Simulation summary

With DFT (PBE), we obtain for a neutral Cu-on-Al antisite (15-fold site) in Cu2InAl3 [Fmm2, no. 42] (periodic cell with 36 atoms) a DOS within ~0.4 eV of E_F of 0.350 states/eV per atom.

With DFT (PBEsol), we obtain for a neutral vacant Ta site (site 1 of 2) in Ta3NbC4 [Cmmm, no. 65] (periodic cell with 32 atoms) a DOS within ~0.4 eV of E_F of 0.306 states/eV per atom.

With DFT (PBE), we obtain for LiInTe2 [P4/mmm] (remark: doubtful) a DOS within ~0.4 eV of E_F of 0.469 states/eV per atom.

With PW91, we obtain for a Sb substitutional on Si (next to 2 Ni, 4 Pt and 2 Si) in Pt3NiSi4 [Pm, no. 6] (Sb doping level: 25%) a DOS within ~0.4 eV of E_F of 0.318 states/eV per atom.